DFT results

Calculations on orthorhombic MnCoRuSn (space group No. 47) with PBEsol+DMFT yield a largest lasting moment of a d shell in the paramagnet of 3.677 μB and a largest instantaneous moment of a d shell of 3.818 μB. Calculations on orthorhombic SrCuO₂ (shear strain of +1.2% between the [010] and [001] directions) with PBEsol+DMFT yield a largest lasting moment of a d shell in the paramagnet of 0.794 μB and a largest instantaneous moment of a d shell of 0.922 μB. Calculations on tetragonal SrLaRu₂Ge₂ (space group No. 99) with PBEsol+DMFT yield a largest lasting moment of a d shell in the paramagnet of 0.084 μB, a largest instantaneous moment of a d shell of 1.459 μB and a mass enhancement of the quasiparticles of 1.058. With PBEsol+DMFT, we obtain for BaNi2Ge2 (space group Fmmm) a largest lasting moment of a d shell in the paramagnet of 0.054 μB, a largest instantaneous moment of a d shell of 0.980 μB and a mass enhancement of the quasiparticles of 1.171. Calculations on trigonal VInAsF₆ (space group No. 143) with PBEsol+DMFT yield a largest lasting moment of a d shell in the paramagnet of 2.976 μB and a largest instantaneous moment of a d shell of 3.007 μB. With PBEsol+DMFT, we obtain for tetragonal WRh₃ (space group No. 139) (at a pressure of 5 GPa) a largest lasting moment of a d shell in the paramagnet of 0.136 μB, a largest instantaneous moment of a d shell of 1.277 μB and a mass enhancement of the quasiparticles of 1.149. Calculations on Pb2NbO4 (space group I4/mmm) with PBEsol+DMFT yield a largest lasting moment of a d shell in the paramagnet of 0.153 μB, a largest instantaneous moment of a d shell of 1.407 μB and a mass enhancement of the quasiparticles of 1.075. With PBEsol+DMFT, we obtain for hexagonal CaRh₃GaGe (space group No. 187) a largest lasting moment of a d shell in the paramagnet of 0.056 μB, a largest instantaneous moment of a d shell of 1.136 μB and a mass enhancement of the quasiparticles of 1.092. Calculations on cubic Mo₃In (space group No. 223) with PBEsol+DMFT yield a largest lasting moment of a d shell in the paramagnet of 0.041 μB, a largest instantaneous moment of a d shell of 1.780 μB and a mass enhancement of the quasiparticles of 1.122. Calculations on RhIn2 (space group Fm-3m) with PBEsol+DMFT yield a largest lasting moment of a d shell in the paramagnet of 0.034 μB, a largest instantaneous moment of a d shell of 1.109 μB and a mass enhancement of the quasiparticles of 1.057. Calculations on Rh2CoSb (space group I4/mmm) with PBEsol+DMFT yield a largest lasting moment of a d shell in the paramagnet of 1.689 μB and a largest instantaneous moment of a d shell of 1.894 μB. Calculations on AlB2-type TiB₂ (space group No. 191) with PBEsol+DMFT yield a largest lasting moment of a d shell in the paramagnet of 0.000 μB, a largest instantaneous moment of a d shell of 1.552 μB and a mass enhancement of the quasiparticles of 1.084.